DFT results

Crystal, Space group, Case, Functional, Remark, Result
MgZn4SeTe4, Imm2, -, DFT-PBEsol, -, computed minimum direct band gap 1.246 eV
rock-salt NaF, Fm-3m, "(001) surface, 9.0 Å film", DFT-PBE, doubtful: it includes the strain energy of another functional's geometry, surface formation energy 0.19 J m-2